Simulation summary

compound, symmetry, theory, result
ordered Ta0.75Nb0.25S2, R-3m, r2SCAN+rVV10, "ε″ (interband, 3 eV) 2.9; ε″ (interband, 5 eV) 6.3"
PtAuZn6, C2/m, r²SCAN, "ε″ (interband, 0.5 eV) 42; ε″ (interband, 0.75 eV) 46; ε″ (interband, 1 eV) 40; ε″ (interband, 1.25 eV) 40; ε″ (interband, 1.5 eV) 35; ε″ (interband, 2 eV) 19"
CuYbGe, P63/mmc, r²SCAN, "ε″ (interband, 3 eV) 3.6; ε″ (interband, 5 eV) 8.8"
cubic perovskite NiCaH3, -, r²SCAN, "ε″ (interband, 0.5 eV) 30; ε″ (interband, 0.75 eV) 6.2; ε″ (interband, 1 eV) 1.7; ε″ (interband, 1.25 eV) 0.59; ε″ (interband, 1.5 eV) 0.21; ε″ (interband, 2 eV) 0.45"
PdIr5Y6, Immm, r²SCAN, "ε″ (interband, 0.5 eV) 105; ε″ (interband, 0.75 eV) 60; ε″ (interband, 1 eV) 39; ε″ (interband, 1.25 eV) 25; ε″ (interband, 1.5 eV) 18; ε″ (interband, 2 eV) 9.8"
Ta2NbC3, Immm, r²SCAN, "ε″ (interband, 3 eV) 6.7; ε″ (interband, 5 eV) 14"
Al3Ir2NiTi3, P-62m, r²SCAN, "ε″ (interband, 3 eV) 17; ε″ (interband, 5 eV) 11"
ZnNi5B2, Immm, r²SCAN, "ε″ (interband, 3 eV) 12; ε″ (interband, 5 eV) 8.3"